| formula | symmetry | functional | ΔE(VB1–VB2) [eV] |
|---|---|---|---|
| C8H18N2NiP2S2 | #14 | r²SCAN+rVV10 | 0.00 |